First-principles data

Within rev-vdW-DF2, SiClOCH3 adsorbed on Si-terminated TaSi2(10-12) (remark: this method missed its lab check) is found to have a formation energy referenced to gas-phase CH4, H2O, SiH4, HCl and H2 of -1.32 eV. CH3N adsorbed on the (131) surface of C54-phase TiSi2 with mixed Si/Ti termination (lattice parameters a < b < c) was studied in rev-vdW-DF2 (remark: this method missed its lab check), where its formation energy w.r.t. CH4(g) + NH3(g) + H2(g) equals -0.42 eV. fluorine interstitial (F_i) in low-density amorphous InGaZnO4, density 4.75 g/cc (site of a threefold-coordinated fluoride anion at charge -1, F bound to Ga at 2.05 Å and In at 2.24 and 2.31 Å, EF at the bottom of the conduction band, with respect to ½F2) was studied in HSE (remark: a learned potential made the glass; not checked against measurements; one site in one model), where its E_form, charge state -1 equals -3.27 eV. the CHC(CF3)O/Ir(111) adsorption system was studied in r²SCAN+rVV10//rev-vdW-DF2 (remark: the same calculation in rev-vdW-DF2 missed its lab check), where its ΔE_form (ref. CH4(g), H2O(g), HF(g), H2(g)) equals 4.74 eV.